Sr4OBr6 (space group P63mc)
functional: r2SCAN+rVV10 shifted to the HSE06 gap
onset of direct absorption at 1 per μm: 5.80 eV
computed onset above band gap: 0.07 eV
onset of direct absorption at 10 per μm: 6.52 eV
direct absorption at 589 nm: 0.00 per μm
efficiency of an ideal solar cell 0.5 μm thick by direct absorption: 0.0 %

C15H22O (space group P21)
functional: r2SCAN+rVV10 shifted to the HSE06 gap
onset of direct absorption at 1 per μm: 4.75 eV
computed onset above band gap: 0.09 eV
onset of direct absorption at 10 per μm: 5.27 eV
direct absorption at 589 nm: 0.00 per μm
efficiency of an ideal solar cell 0.5 μm thick by direct absorption: 0.0 %

Ba3V4O13 (space group C2/c)
functional: r2SCAN shifted to the HSE06 gap
onset of direct absorption at 1 per μm: 4.62 eV
computed onset above band gap: 0.05 eV
onset of direct absorption at 10 per μm: 5.08 eV
direct absorption at 589 nm: 0.00 per μm
efficiency of an ideal solar cell 0.5 μm thick by direct absorption: 0.0 %

PbHf3O8 (space group P2)
functional: r2SCAN shifted to the HSE06 gap
onset of direct absorption at 1 per μm: 4.03 eV
computed onset above band gap: 0.08 eV
onset of direct absorption at 10 per μm: 4.35 eV
direct absorption at 589 nm: 0.00 per μm
efficiency of an ideal solar cell 0.5 μm thick by direct absorption: 0.0 %

Co2O3 (space group Pbca)
functional: r2SCAN+U shifted to the HSE06 gap
onset of direct absorption at 1 per μm: 3.66 eV
computed onset above band gap: 0.10 eV
onset of direct absorption at 10 per μm: 3.81 eV
direct absorption at 589 nm: 0.00 per μm
efficiency of an ideal solar cell 0.5 μm thick by direct absorption: 0.7 %

CoICl (space group Pna21)
functional: r2SCAN+U+rVV10 shifted to the HSE06 gap
onset of direct absorption at 1 per μm: 3.30 eV
computed onset above band gap: 0.12 eV
onset of direct absorption at 10 per μm: 3.44 eV
direct absorption at 589 nm: 0.00 per μm
efficiency of an ideal solar cell 0.5 μm thick by direct absorption: 2.2 %

NiCoGaO4 (space group P4122)
functional: r2SCAN+U shifted to the HSE06 gap
onset of direct absorption at 1 per μm: 3.54 eV
computed onset above band gap: 0.16 eV
onset of direct absorption at 10 per μm: 3.96 eV
direct absorption at 589 nm: 0.00 per μm
efficiency of an ideal solar cell 0.5 μm thick by direct absorption: 1.0 %

ZrAs2O7 (space group C2/c)
functional: r2SCAN shifted to the HSE06 gap
onset of direct absorption at 1 per μm: 6.36 eV
computed onset above band gap: 0.35 eV
onset of direct absorption at 10 per μm: 6.67 eV
direct absorption at 589 nm: 0.00 per μm
efficiency of an ideal solar cell 0.5 μm thick by direct absorption: 0.0 %

Tl3Ba2PaS6 (space group C2/m)
functional: r2SCAN+rVV10 shifted to the HSE06 gap
onset of direct absorption at 1 per μm: 3.18 eV
computed onset above band gap: 0.51 eV
onset of direct absorption at 10 per μm: 3.53 eV
direct absorption at 589 nm: 0.00 per μm
efficiency of an ideal solar cell 0.5 μm thick by direct absorption: 2.9 %

LaICl2 (space group P21/m)
functional: r2SCAN+rVV10 shifted to the HSE06 gap
onset of direct absorption at 1 per μm: 4.22 eV
computed onset above band gap: 0.14 eV
onset of direct absorption at 10 per μm: 4.45 eV
direct absorption at 589 nm: 0.00 per μm
efficiency of an ideal solar cell 0.5 μm thick by direct absorption: 0.0 %

MgC2S2O6F6 (space group R-3)
functional: r2SCAN+rVV10 shifted to the HSE06 gap
onset of direct absorption at 1 per μm: 9.22 eV
computed onset above band gap: 0.24 eV
onset of direct absorption at 10 per μm: 9.61 eV
direct absorption at 589 nm: 0.00 per μm
efficiency of an ideal solar cell 0.5 μm thick by direct absorption: 0.0 %

NaLuCl4 (space group Pbcn)
functional: r2SCAN+rVV10 shifted to the HSE06 gap
onset of direct absorption at 1 per μm: 6.55 eV
computed onset above band gap: 0.10 eV
onset of direct absorption at 10 per μm: 6.74 eV
direct absorption at 589 nm: 0.00 per μm
efficiency of an ideal solar cell 0.5 μm thick by direct absorption: 0.0 %

ordered RbBr0.4Cl0.6 (space group C2/m)
functional: r2SCAN+rVV10 shifted to the HSE06 gap
onset of direct absorption at 1 per μm: 5.74 eV
computed onset above band gap: 0.08 eV
onset of direct absorption at 10 per μm: 6.50 eV
direct absorption at 589 nm: 0.00 per μm
efficiency of an ideal solar cell 0.5 μm thick by direct absorption: 0.0 %

Ca5PbSe6 (space group C2/m)
functional: r2SCAN+rVV10 shifted to the HSE06 gap
onset of direct absorption at 1 per μm: 3.66 eV
computed onset above band gap: 0.56 eV
onset of direct absorption at 10 per μm: 4.13 eV
direct absorption at 589 nm: 0.00 per μm
efficiency of an ideal solar cell 0.5 μm thick by direct absorption: 0.7 %

Cu(PF6)F (space group Imma)
functional: r2SCAN shifted to the HSE06 gap
onset of direct absorption at 1 per μm: 5.83 eV
computed onset above band gap: 0.76 eV
onset of direct absorption at 10 per μm: 6.44 eV
direct absorption at 589 nm: 0.00 per μm
efficiency of an ideal solar cell 0.5 μm thick by direct absorption: 0.0 %

AcI3 (space group P63/m)
functional: r2SCAN shifted to the HSE06 gap+SOC
onset of direct absorption at 1 per μm: 3.97 eV
computed onset above band gap: 0.61 eV
onset of direct absorption at 10 per μm: 4.47 eV
direct absorption at 589 nm: 0.00 per μm
efficiency of an ideal solar cell 0.5 μm thick by direct absorption: 0.2 %

K2ZnH4 (space group Pnma)
functional: r2SCAN shifted to the HSE06 gap
onset of direct absorption at 1 per μm: 5.50 eV
computed onset above band gap: 0.24 eV
onset of direct absorption at 10 per μm: 5.74 eV
direct absorption at 589 nm: 0.00 per μm
efficiency of an ideal solar cell 0.5 μm thick by direct absorption: 0.0 %

K3TlY2O6 (space group C2/m)
functional: r2SCAN shifted to the HSE06 gap
onset of direct absorption at 1 per μm: 3.63 eV
computed onset above band gap: 0.19 eV
onset of direct absorption at 10 per μm: 3.95 eV
direct absorption at 589 nm: 0.00 per μm
efficiency of an ideal solar cell 0.5 μm thick by direct absorption: 0.8 %

C6H15F4NS (space group P-1)
functional: r2SCAN+rVV10 shifted to the HSE06 gap
onset of direct absorption at 1 per μm: 5.29 eV
computed onset above band gap: 0.04 eV
onset of direct absorption at 10 per μm: 5.29 eV
direct absorption at 589 nm: 0.00 per μm
efficiency of an ideal solar cell 0.5 μm thick by direct absorption: 0.0 %

Fr4NpO5 (space group I4)
functional: r2SCAN+rVV10 shifted to the HSE06 gap
onset of direct absorption at 1 per μm: 4.35 eV
computed onset above band gap: 0.79 eV
onset of direct absorption at 10 per μm: 4.89 eV
direct absorption at 589 nm: 0.00 per μm
efficiency of an ideal solar cell 0.5 μm thick by direct absorption: 0.0 %

C5H5N9 (space group P-1)
functional: r2SCAN+rVV10 shifted to the HSE06 gap
onset of direct absorption at 1 per μm: 3.78 eV
computed onset above band gap: 0.03 eV
onset of direct absorption at 10 per μm: 3.79 eV
direct absorption at 589 nm: 0.00 per μm
efficiency of an ideal solar cell 0.5 μm thick by direct absorption: 0.3 %

Li3Ra2TaN4 (space group C2/c)
functional: r2SCAN shifted to the HSE06 gap
onset of direct absorption at 1 per μm: 3.41 eV
computed onset above band gap: 0.27 eV
onset of direct absorption at 10 per μm: 3.67 eV
direct absorption at 589 nm: 0.00 per μm
efficiency of an ideal solar cell 0.5 μm thick by direct absorption: 1.7 %

ZrOF2 (space group Pnna)
functional: r2SCAN shifted to the HSE06 gap
onset of direct absorption at 1 per μm: 6.32 eV
computed onset above band gap: 0.00 eV
onset of direct absorption at 10 per μm: 6.37 eV
direct absorption at 589 nm: 0.00 per μm
efficiency of an ideal solar cell 0.5 μm thick by direct absorption: 0.0 %

C8H15NO6 (space group P1)
functional: r2SCAN+rVV10 shifted to the HSE06 gap
onset of direct absorption at 1 per μm: 5.55 eV
computed onset above band gap: 0.37 eV
onset of direct absorption at 10 per μm: 6.45 eV
direct absorption at 589 nm: 0.00 per μm
efficiency of an ideal solar cell 0.5 μm thick by direct absorption: 0.0 %